Calculated properties

* Al6P5As (P3m1), P = 2 GPa: PBEsol electron effective mass 0.31 m_0
* WMo3Se3Te5 (Pm), (001) in-plane biaxial strain of -3%: r2SCAN+D3(BJ) longest center-to-vertex distance in the Mo coordination polyhedron 2.822 Å, ε⊥ (normal to the (001) plane) 2.854 %
* RbBF4 (P4/mbm): LDA (remark: doubtful: it relaxed to a cell whose proportions differ from the given one's by over 8%) calculated E_gap 7.28 eV
* Al2AsSb (C222), uniaxial strain ∥ [100]: -1.5%: LAK calculated lowest direct band-gap energy E_dir 1.753 eV
* MnTi2SnO6 (R3), (0001) in-plane biaxial strain of +2%: PBEsol a-axis lattice constant 5.461 Å, lattice parameter c 13.47 Å, theoretical density 5.234 g/cc, mean distance to the closest neighbouring atom 1.975 Å, smallest first-neighbour distance of titanium 1.868 Å, longest center-to-vertex distance in the Ti coordination polyhedron 2.111 Å
* SrBaHf2O6 (P4/mmm), fixed SrPbHf2O6 cell: HSE06@PBE calculated E_gap 5.49 eV
* NbWSi4 (P21/m), (001) in-plane biaxial strain of -1.2%: PBEsol longest center-to-vertex distance in the W coordination polyhedron 2.652 Å, ε⊥ (normal to the (001) plane) 0.378 %
* NbZr3Si4 (Pmmm): SCAN average DOS within approximately ±0.2 eV of the Fermi level 0.453 states/eV per atom
* VMoBr6 (P-31m): rVV10 a-axis lattice constant 6.503 Å, lattice parameter c 6.111 Å, theoretical density 4.647 g/cc, mean distance to the closest neighbouring atom 2.574 Å
* Al2PAs (P-4m2): PET-OMat-S (machine-learned potential) volume per atom 22.2 Å^3/atom
* Hf2GeSiO8 (I-4): SevenNet-0 (machine-learned potential) formation energy -2.89 eV atom⁻¹
* B2 HgMn, uniaxial strain ∥ [001]: -1%: PBEsol theoretical density 12.55 g/cc, mean distance to the closest neighbouring atom 2.800 Å, smallest first-neighbour distance of manganese 2.800 Å, longest center-to-vertex distance in the Mn coordination polyhedron 2.800 Å, average lateral strain 0.510 %
* Ba2OI2 (Cmmm): RPBE (remark: doubtful) hole effective mass mh* harmonically averaged over directions 1.436 m_0
* Ba2SnZrO6 (P4/mmm): SevenNet-0 (machine-learned potential) (remark: without LO-TO splitting) maximum zone-center phonon frequency (no LO-TO splitting) 669 cm⁻¹
* LiH2N (I-4): HSE06@PBE calculated lowest direct band-gap energy E_dir 5.200 eV
* PbSi3C2Ge2 (P3m1): GFN1-xTB (tight binding) average DOS within approximately ±0.2 eV of the Fermi level 0.211 states/eV per atom
* HfZr3S8 (C222): LDA (remark: without LO-TO splitting) maximum zone-center phonon frequency (no LO-TO splitting) 413 cm⁻¹
* GeSiN2O (Cc), +3% biaxial strain in the (001) plane: PBE0@PBE calculated lowest direct band-gap energy E_dir 5.398 eV
* fluorite-type Al2Cu (Fm-3m), -3% biaxial strain in the (001) plane: EAM (force field) (remark: without LO-TO splitting) maximum zone-center phonon frequency (no LO-TO splitting) 364 cm⁻¹
* V3Co2NiSi3 (P3m1), +0.8% uniaxial strain along [1-100]: r²SCAN (remark: doubtful: the run may have ended in a false, metastable or unconverged electronic or spin state) net spin moment 0.11 μB/atom
* CdIn2SnSb4 (Cm), (001) in-plane biaxial strain of -0.75%: PBEsol volume per atom 34.2 Å^3/atom
* B1 CdS: PBEsol+D3(BJ) (remark: doubtful: it includes the strain energy of another functional's geometry) E − EWZ -0.55 meV atom⁻¹
* Rb2LiVS4 (Fddd): PBEsol calculated E_gap 1.53 eV
* LuMn4Al8 (I4/mmm): r²SCAN calculated E_gap 0.00 eV